DFT results

According to LDA, TaV<sub>2</sub>Ga intermetallic in #123 (remark: doubtful: it includes the strain energy of another functional's geometry) has a formation energy of -0.16 eV per atom. At the HSE06 level, the neutral strontium vacancy (site 1 of 3) in strontium calcium iron oxide (Sr<sub>3</sub>CaFe<sub>4</sub>O<sub>12</sub>) in #38 (40-site supercell) (remark: doubtful) shows a net spin moment of the cell of 30.02 μB. At the r2SCAN level, iron cobalt tin silicide (Fe<sub>4</sub>Co<sub>2</sub>SnSi) in #115 shows a formation energy of -0.10 eV per atom. At the r2SCAN+D3(BJ) level, the Nb<sub>2</sub>Ti<sub>2</sub>CN<sub>3</sub> (110) surface in #123 (8.6 Å thick) shows a surface energy of 1.92 J/m². According to HSE06, a neutral scandium antisite on the rhodium site in YScRhNi intermetallic in #216 (32-site supercell) has a density of states within about 0.4 eV of the Fermi level of 0.515 states/eV per atom. At the PBEsol level, MnFe<sub>2</sub>PtNi<sub>2</sub> intermetallic in #99 (remark: not the ground state) shows a density of states within about 0.4 eV of the Fermi level of 0.998 states/eV per atom, a spin polarisation near the Fermi level of -26.91 % and a largest spin moment on one atom of 3.237 μB. According to r2SCAN+SOC, a neutral Cu vacancy (next to 8 Au and 4 Cu) in Au4Cu3In in C2/m (32-atom cell, from the pure elements) has a formation energy of 0.49 eV. According to vdW-DF3-opt1, zirconium tantalum selenide (ZrTaSe<sub>4</sub>) in #164 has a density of states within about 0.4 eV of the Fermi level of 0.384 states/eV per atom. At the PBEsol level, the neutral platinum vacancy (site 1 of 3) in Pt<sub>5</sub>Cu<sub>3</sub> intermetallic in #166 (32-atom supercell, Cu-rich conditions) (remark: doubtful) shows a formation energy of 1.46 eV. At the r2SCAN level, the (010) surface plane of titanium vanadium tungsten nitride (TiV<sub>2</sub>WN<sub>2</sub>) in #44 (6.3 Å thick) shows a mean distance to the nearest neighbour of 1.986 Å, a distance between the film's outermost nuclei of 4.636 Å and a shortest distance between two atoms of 1.946 Å. At the PBE0 level, Sc3InO6 in R-3 shows a computed widest gap near the Fermi level of 6.779 eV and a computed gap between filled and empty levels of 6.779 eV. At the r2SCAN+D3(BJ)-ATM level, a neutral interstitial lithium atom in Ga<sub>4</sub>NAs<sub>3</sub> in #38 (32-atom simulation cell, with respect to the elemental phases) shows a formation energy of -1.10 eV.